Computed values

r²SCAN+rVV10 predicts that (K,Nb)-substituted perovskite BaTiO$_{3}$ with 1 K_Ba and 1 Nb_Ti in a 8-f.u. cell (single SQS, zero stress, space group Cm) (remark: not checked against measurements) has an avg. bond distance for Ba of 2.828 Å, a shortest nearest-neighbour bond length at Ba sites of 2.735 Å, an effective coordination number (ECoN) of Ba of 11.9, a maximum deviation of barium from its ideal crystallographic position of 0.13 Å, an avg. bond distance for K of 2.846 Å and a shortest nearest-neighbour bond length at K sites of 2.790 Å.
r²SCAN+rVV10 gives perovskite BaTiO$_{3}$ with 1 Zn substituting for Ti and 1 O vacancy per 8 formula units (space group Cm, lowest-energy configuration sampled, fully relaxed at zero pressure) (remark: not checked against measurements) an avg. bond distance for Ba of 2.829 Å, a shortest nearest-neighbour bond length at Ba sites of 2.734 Å, an effective coordination number (ECoN) of Ba of 11.4, a maximum deviation of barium from its ideal crystallographic position of 0.10 Å, an avg. bond distance for Ti of 1.949 Å and a shortest nearest-neighbour bond length at Ti sites of 1.752 Å.
r²SCAN+rVV10 predicts that perovskite-phase CaTiO$_{3}$ with Ba occupying 2 of the Ca sites and Zr occupying 2 of the Ti sites in 8 formula units (single SQS cell, no applied stress, Cc space group) (remark: not checked against measurements) has an avg. bond distance for Ba of 2.790 Å, a shortest nearest-neighbour bond length at Ba sites of 2.571 Å, an effective coordination number (ECoN) of Ba of 10.4, a maximum deviation of barium from its ideal crystallographic position of 0.08 Å, an avg. bond distance for Ca of 2.490 Å and a shortest nearest-neighbour bond length at Ca sites of 2.311 Å.